## ferroelectric orthorhombic HfO2, O-site N adjacent to H in an interstitial position, C1-symmetric defect at the 4-fold O site, q = -2
r2SCAN results
mean distance from H to 2 Hf neighbours (for the defect's H): 1.989 Å
mean distance from N to 4 Hf neighbours (for the defect's N): 2.121 Å
net spin moment: 0 μB